Task: estimate the HSE06 result for Cr$_\text{As}$ in alpha-As$_{2}$Se$_{3}$ (occupying 4e with 3 Se neighbours at an average 2.42 Å) (remark: less sure for a partly filled d or f shell; a charge may not be stable; this method missed its lab check).
Answer: (+/0) thermodynamic transition level above the valence band edge 0.05 eV and (+/0) thermodynamic transition level below the conduction band edge 1.99 eV